Simulation summary

compound; symmetry; functional; result
Co4Pt5; I4/mmm; r2SCAN; "color coordinate L* 87; redness (a*) 0.00; b* value 3; metric chroma C*ab 3"
CuSn(SO₄)₂; No. 2; r2SCAN+U; E_f -1.39 eV atom⁻¹
La₆SnSb₅; No. 12; r2SCAN+rVV10; E_f -1.37 eV atom⁻¹
BTe; R-3m; r2SCAN+rVV10; bulk elastic modulus 41 GPa
Cs₂YbCl₄; No. 139; r2SCAN+rVV10; "electron effective mass in the ab plane 0.42 m0; electron effective mass me* along the c direction 0.47 m0"
Rb₄Au₆S₅; No. 190; r2SCAN + SOC; "valence-band spin splitting 0.00 meV; conduction-band spin splitting Δc 0.00 meV"
AuGaTe₂; No. 1; r2SCAN+rVV10; "⟨q_Bader⟩(Au) -0.34 e; ⟨q_Bader⟩(Ga) 0.71 e; ⟨q_Bader⟩(Te) -0.19 e"
Ba₁₁W₄O₂₃; No. 1; r2SCAN shifted to the HSE06 gap; "photon energy hν at the 1 per micron onset of direct absorption 4.77 eV; theoretical E_onset − Eg 0.19 eV; photon energy hν at the 10 per micron onset of direct absorption 5.06 eV; direct optical absorption coefficient α at λ = 589 nm 0.00 per μm; ideal PCE at 0.5 μm absorber thickness (direct transitions only) 0.0 %"